Simulation summary

a-InGaZnO4 at a low density of 5.53 g/cm³, O atom (bonded to 1 In and 3 Zn; 3.94 Å from the defect) at an O vacancy holding one H (charge +1; as H on metal; the missing O was bonded to 1 Ga and 2 Zn; nearest metals Zn at 2.1 Å, Ga at 2.2 Å, Zn at 2.5 Å, Zn at 3.3 Å and Ga at 3.8 Å)
functional: r²SCAN
remark: not checked against measurements; a learned potential made the glass; includes a lasting rearrangement of the glass; without the cell's charged background, about 0.2 eV higher per unit of positive charge; with the core hole its sign may differ
initial-state contribution to the O 1s binding energy shift from the average over O atoms in the defect-free film: -0.03 eV
initial-state ΔBE(O 1s) vs. the same atom without the defect: -0.03 eV